rVV10 gives a sheet of InTe in R-3m (3 layers) a directional harmonic mean hole mass ⟨1/mh*⟩⁻¹ of 0.862 m₀. r²SCAN+D3(BJ)-ATM+SOC gives Au1 I4 K5 in I4/mmm, tetragonal (remark: doubtful) a directional harmonic mean hole mass ⟨1/mh*⟩⁻¹ of 7.785 m₀. SCAN+rVV10 predicts that CdZn4Te5 in Cm has a directional harmonic mean hole mass ⟨1/mh*⟩⁻¹ of 0.196 m₀. r²SCAN+D3(BJ)-ATM gives Ra2TeF2 in I4/mmm (remark: doubtful) a directional harmonic mean hole mass ⟨1/mh*⟩⁻¹ of 0.695 m₀. BEEF-vdW predicts that CaBiS2Cl in C2/m has a directional harmonic mean hole mass ⟨1/mh*⟩⁻¹ of 1.989 m₀. DFT (LDA) gives Li2ZnSiSeSTe2 in P1 (remark: doubtful) a directional harmonic mean hole mass ⟨1/mh*⟩⁻¹ of 0.809 m₀. HSE12 gives K4 Sb2 Zn1 in R-3m, rhombohedral (remark: doubtful) a directional harmonic mean hole mass ⟨1/mh*⟩⁻¹ of 1.510 m₀. DFT-PBEsol predicts that Al4 Ga3 In1 Sb8 in C2, monoclinic has a directional harmonic mean hole mass ⟨1/mh*⟩⁻¹ of 0.083 m₀. r²SCAN+D3(BJ) gives a sheet of Pt1 S1 Se3 Zr1 in Pm, monoclinic (1 layer) (remark: doubtful) a directional harmonic mean hole mass ⟨1/mh*⟩⁻¹ of 0.361 m₀. DFT (LDA) gives Mo1 O4 Zr1 in I4₁/amd, tetragonal (remark: doubtful: the gap is so narrow that the bands may be inverted) a directional harmonic mean hole mass ⟨1/mh*⟩⁻¹ of 1.967 m₀. WC predicts that Al4 In1 P1 Sb4 in I-4, tetragonal has a directional harmonic mean hole mass ⟨1/mh*⟩⁻¹ of 0.196 m₀. DFT (r2SCAN) predicts that PbO in P63mc has a directional harmonic mean hole mass ⟨1/mh*⟩⁻¹ of 1.265 m₀.